amorphous Ge21Sn12Se67 by r2SCAN+rVV10 (remark: a learned potential made the glass; this method failed its lab check; its conductivities tend to be low) -> Allen–Feldman thermal conductivity κAF at room temperature 0.147 W/(m·K), thermal diffusivity coefficient at room temperature 0.114 mm²/s
non-crystalline SiO2-ZnO (28 mol% ZnO, balance SiO2) by r2SCAN+rVV10 (remark: a learned potential made the glass; this method failed its lab check; its conductivities tend to be low) -> Allen–Feldman thermal conductivity κAF at room temperature 0.757 W/(m·K), thermal diffusivity coefficient at room temperature 0.411 mm²/s
non-crystalline Na2O-SiO2-Al2O3 (25.4 mol% Na2O and 23.9 mol% Al2O3, balance SiO2) by r2SCAN+rVV10 (remark: a learned potential made the glass; this method failed its lab check; its conductivities tend to be low) -> Allen–Feldman thermal conductivity κAF at room temperature 0.867 W/(m·K), thermal diffusivity coefficient at room temperature 0.426 mm²/s
non-crystalline La2O3-HfO2 (40 mol% HfO2, balance La2O3) by r2SCAN+rVV10 (remark: a learned potential made the glass; this method failed its lab check; its conductivities tend to be low) -> Allen–Feldman thermal conductivity κAF at room temperature 0.748 W/(m·K), thermal diffusivity coefficient at room temperature 0.342 mm²/s